DFT results

compound  symmetry  functional  remark  energy of mixing from TaSn2 and TaAl2 in the I4/mcm structure [meV/atom]
orthorhombic Ta₂Al₃Sn  Fmmm  vdW-DF-cx  doubtful: it includes the strain energy of another functional's geometry  -5.273
orthorhombic TaAlSn  Imma  vdW-DF-cx  doubtful: it includes the strain energy of another functional's geometry  54.59